[harmonic transition-state theory on optB88-vdW//rev-vdW-DF2] surface reaction CH₃CC(ads) + O(ads) → CH₂CC(ads) + OH(ads) on Mo(110) (remark: the same calculation in rev-vdW-DF2 missed its lab check on barriers): log10 of the forward rate constant in s⁻¹ (200 °C, per site at unit coverages) = -5.2, log10 of the forward rate constant in s⁻¹ (300 °C, per site at unit coverages) = -2.1, log10 of the forward rate constant in s⁻¹ (400 °C, per site at unit coverages) = 0.1, log10 of the backward rate constant in s⁻¹ (300 °C, per site at unit coverages) = 9.2
[harmonic transition-state theory on RPBE//rev-vdW-DF2] surface reaction between RuF₅* and AlH₂* giving RuF₄* and AlH₂F* on ruthenium (0001) (remark: further bonds break past the saddle): log10 of the forward rate constant in s⁻¹ (200 °C, per site at unit coverages) = 9.7, log10 of the forward rate constant in s⁻¹ (300 °C, per site at unit coverages) = 10.1, log10 of the forward rate constant in s⁻¹ (400 °C, per site at unit coverages) = 10.4, log10 of the backward rate constant in s⁻¹ (300 °C, per site at unit coverages) = -9.8
[harmonic transition-state theory on optB88-vdW//rev-vdW-DF2] the reaction CH3CC* → CH3C* + C* on Rh(111) (remark: the same calculation in rev-vdW-DF2 missed its lab check on barriers): log10 of the forward rate constant in s⁻¹ (200 °C) = 5.3, log10 of the forward rate constant in s⁻¹ (300 °C) = 6.5, log10 of the forward rate constant in s⁻¹ (400 °C) = 7.4, log10 of the backward rate constant in s⁻¹ (300 °C, per site at unit coverages) = 1.7
[harmonic transition-state theory on rev-vdW-DF2] *CH₃C(O)CHCCHC → *CH₂C(O)CHCCHC + *H over Ir(111) (remark: this method missed its lab check on barriers): log10 of the forward rate constant in s⁻¹ (200 °C) = 5.4, log10 of the forward rate constant in s⁻¹ (300 °C) = 6.6, log10 of the forward rate constant in s⁻¹ (400 °C) = 7.4, log10 of the backward rate constant in s⁻¹ (300 °C, per site at unit coverages) = 5.2
[harmonic transition-state theory on RPBE//rev-vdW-DF2] decomposition AlH(CH₃)Cl* → AlH(CH₃)* + Cl* over Al-terminated γ-TiAl(110): log10 of the forward rate constant in s⁻¹ (200 °C) = 10.4, log10 of the forward rate constant in s⁻¹ (300 °C) = 10.8, log10 of the forward rate constant in s⁻¹ (400 °C) = 11.1, log10 of the backward rate constant in s⁻¹ (300 °C, per site at unit coverages) = 11.8, log10 of the reaction probability per collision from the gas (300 °C) = 0.0